Computed values

SiH(NMe2)3 adsorbed on Si(100)-(2×1), with one F on each dimer atom, coverage 0.85 per nm², intact | r2SCAN+rVV10 | E_def,surf 0.06 eV | molecular deformation energy on adsorption 0.06 eV | adsorbate-surface interaction energy relative to the deformed fragments -0.70 eV | change in nonlocal dispersion energy on adsorption -0.45 eV
CoCp(CO)2 adsorbed on bare monoclinic HfO2(001), coverage 0.95 per nm², intact | r2SCAN+rVV10 (remark: the surface is metastable, as it has a lower form; a bond of the surface opens) | E_def,surf 4.41 eV | molecular deformation energy on adsorption 4.04 eV | adsorbate-surface interaction energy relative to the deformed fragments -11.02 eV | change in nonlocal dispersion energy on adsorption -0.82 eV